DFT results

Formula, Space group, Case, Theory, Remark, Result
clean (100) surface of germanium with p(2×2) ordering of buckled dimers, -, "N atom (in C2H6N; bonded to 2 C, and to Ge of the surface) of the adsorbed product of the step Zr(NMe2)4 → Zr(NMe2)3* + NMe2*, adsorbed at a surface density of 0.78 × 10¹⁴ per cm²", HSE06 ΔSCF on r²SCAN+rVV10 geometries, "its lab check passed, but had no case like this; the product may have lower forms", "N 1s core ionization energy (relative to the vacuum level of the surface with no adsorbate, calibrated using one experimental peak) 402.58 eV"
amorphous gallium-zinc oxide (5:1 Ga:Zn), -, "Ga atom (bonded to 4 O; 3.88 Å from the defect) at interstitial H (charge -1; as a hydroxyl; nearest metals Ga at 2.3 Å, Zn at 2.4 Å, Ga at 2.6 Å, Ga at 3.1 Å and Zn at 3.2 Å)", LAK on r²SCAN geometries, such values missed their lab check; a learned potential made the glass; metals trap two of the electrons, ⁷¹Ga quadrupole coupling constant (C_Q) 16.1 MHz
an O vacancy with added H near the interface of Al2O3 on 4H-SiC(0001), -, "0.8 Å into the amorphous Al2O3 from interface 1, the Si face, (0001), of 4H-SiC against Al2O3", HSE06 hybrid DFT, one site in one model; includes a wider rearrangement of the stack; not checked against measurements, "energy gain on capture of a free H atom (positive if bound) without change of the charge state 0 1.51 eV; energy gain on capture of a free H atom (positive if bound) without change of the charge state -1 3.87 eV; H binding energy relative to the gas-phase atom (positive when bound, E_F midway between the VBM and CBM of 4H-SiC) 3.31 eV; binding energy relative to an isolated H atom with the Fermi level at the conduction band minimum of 4H-SiC (positive = bound) 2.38 eV"
SiO2 on the polar faces of GaN, -, Si atom (bonded to 4 O at 1.57 to 2.04 Å; 4.3 Å from the defect's centre; 2.5 Å into the amorphous SiO2 from the interface at the Ga face (0001) of GaN) at an O vacancy with added H (charge +3; 1.6 Å into the amorphous SiO2 from the interface at the Ga face (0001) of GaN) in a stack, PBEsol ΔSCF on HSE06 geometries, atoms' shifts narrowly missed their lab check; one small model of the interface; atoms move off their sites; the passivant doesn't stay bonded at the defect; a final state kept from drawing electrons into an empty level; the frozen core made Si's shifts 12% too large in test molecules, "Si 2p BE shift vs. the same atom without the defect 2.34 eV; Si 2p binding-energy shift excluding final-state screening, vs. the same atom with no defect 2.39 eV; final-state component of the Si 2p CLS vs. the same atom in the defect-free cell -0.05 eV"
fourth transition state in the aqueous cleavage of the Si-N bond of SiF3-N(SiH3)2 (a cluster model of silicon nitride) by water, -, "4 further explicit waters, in pure water, associative path; at this point: Si-N breaks", B3LYP-D4/C-PCM, -, Si–N(leaving group) distance 2.591 Å; magnitude of the imaginary frequency ν‡ 102 1/cm
aqueous-phase ligand substitution [VO(H2O)5]²⁺ + C5H7O2⁻ → [VO(C5H7O2)(H2O)3]⁺ + 2 H2O, -, "ligand, in any protonation state: acetylacetonate", ωB97M-V/SMD//B3LYP-D4 with 12 explicit outer waters, this method missed its lab check; the method's mean absolute error on like measurements is 2.5 log units; a structure keeps a stray imaginary mode, log10 of the complex formation constant at 25 °C 13.9; standard Gibbs energy of reaction (Δ_rG°) at 25 °C -79.1 kJ mol⁻¹
monoclinic Ga2O3, -, "Nb-for-Ga substitution, at the Ga site with 6 O neighbors (average distance 2.00 Å), spin moment 0 μB in the +2 charge state and 1 μB in the +1 charge state", HISS, the host also self-traps holes; such values missed their lab check, emission FWHM at 0 K for hole capture in charge state +1 0.58 eV
amorphous indium-zinc oxide (5:1 In:Zn), -, "O atom (bonded to 3 In and 1 Zn; 3.88 Å from the defect) at an O vacancy holding two H (charge 0; as two H on metals; the missing O was bonded to 2 In and 1 Zn; nearest metals Zn at 1.9 Å, In at 2.2 Å, In at 2.4 Å, Zn at 3.2 Å and In at 3.4 Å)", HSE06 on r²SCAN geometries, such values missed their lab check; a learned potential made the glass; the structure isn't a minimum in HSE06, nuclear quadrupole coupling constant C_Q of ¹⁷O 1.72 MHz
TiB2, P6/mmm, "beryllium impurity atoms dissolved, rich limits from the elemental reference phases or the onset of spontaneous vacancy formation, neglecting secondary compound phases", RPBE on r²SCAN geometries, the same calculation in r2SCAN missed its lab check; may not be converged with the cell's size; this route is in doubt, "equilibrium activation energy Q for diffusion via Ti vacancies in the Ti-rich limit, measured from its lowest-energy site 13.85 eV; Q (V_Ti mechanism, equilibrium, B-rich, from the most stable site) 6.34 eV"
TaB2, P6/mmm, "diffusion of interstitial O, fastest direction, in the (001) plane, at 1 bar O2, assuming a dilute solution and no compound formation", RPBE + harmonic transition-state theory on rescaled r²SCAN geometries and vibrations, "not checked against measurements; the real crystal is probably full of vacancies, unlike this ideal one; a lower path may have been missed", "log10 P (permeability in atoms/m/s, T = 100 °C) -19.9; log10 P (permeability in atoms/m/s, T = 400 °C) -3.3; log10 P (permeability in atoms/m/s, T = 800 °C) 4.4"
Ag at the coincidence interface of Ir(111) with β-Si3N4(0001), -, "one solute atom per 1.60 nm², matched at 25:3 surface cells, rotated by 30°, Si3N4 strained by 3.2% and 3.2%", r2SCAN meta-GGA, "this method missed its lab check; an idealized interface, with no sites tried inside the Si3N4; the fracture surfaces are metastable", "change in Griffith work of interfacial separation per solute atom (Rice-Wang, negative if embrittling), solute on the iridium fracture surface -0.05 eV; work of separation with solute minus that without, per area (solute on the Ir side of the fracture) -0.01 J m⁻²"
intermediate in the aqueous cleavage of the Si-Cl bond of Si(SiH3)3-Cl (a cluster model of silicon after a halogen's etch) by HF2⁻, -, "no further explicit waters, etchant at 1 mol/L, associative path; at this point: adduct", B3LYP-D4/C-PCM, -, Si–Cl(leaving group) distance 2.620 Å; Si-F bond length (entering group) 1.771 Å; entering group–reaction centre–leaving group bond angle 180 °
underdense amorphous InGaZnO4 of density 5.24 g/cm³, -, "O atom (bonded to 3 In and 1 Zn; to 2 In and 2 Zn without the defect; 2.54 Å from the defect) at an O vacancy with one H 4.2 Å away (charge -1; as H on metal; the missing O was bonded to 2 In and 1 Zn; the metals nearest to the vacant site are In at 1.6 Å, In at 1.8 Å, Zn at 2.2 Å, Zn at 2.6 Å and In at 3.4 Å)", HSE06 on r²SCAN geometries, "such values missed their lab check; a learned potential made the glass; metals trap two of the electrons, and in HSE06 such forms are almost never as stable as charge +1", nuclear quadrupole coupling constant C_Q of ¹⁷O 1.91 MHz
amorphous AlF3, -, "ligand transfer F* + AlH(CH3)2 → H* + AlF(CH3)2, which hands H to a top Al atom (originally bonded to 5 F), 1.39 nm² cell", HSE06-D3(BJ)//r²SCAN+rVV10, r2SCAN+rVV10 missed its lab check on barriers; a higher saddle may lie on the way; one site of one small amorphous model; the barrier may be largely the molecule's release from another site, "activation energy from the adsorbed state 0.98 eV; energy of the TS referenced to the separated reactants -0.93 eV; E_a,rev (from the adsorbed products) 0.49 eV"
reaction Ti(N(CH3)2)2Cl2* → Ti(CH3NCH2)(N(CH3)2)Cl2* + H* on Al-terminated γ-TiAl(110) precovered with 3.7 CH3CH(CH2)CH3 per nm², -, periodic surface cell of 1.37 square nanometres, rev-vdW-DF2, "this method missed its lab check on clean surfaces' barriers; the barrier may be too high, as the path starts above the reactants' lowest state; the surface itself rearranges; the layer rearranges into a higher form than its reference, and a lower one may exist; may include a further rebuilding of the surface; it binds differently on the clean surface", "TS energy shift, covered minus clean surface, gas-referenced 2.50 eV"
CH3 adsorbed on Al/Ni-terminated NiAl(110) precovered with 3.0 (EtCp) per nm², -, periodic surface cell of 1.64 square nanometres, rev-vdW-DF2, -, q_ads (Bader) -0.55 e; ΔΦ_ads 0.06 eV; highest harmonic vibrational frequency of the adsorbate 2990 1/cm